Computed values

## ZnPbO2 (P4mm)
rev-vdW-DF2 results
volume per atom: 16 Å³ per atom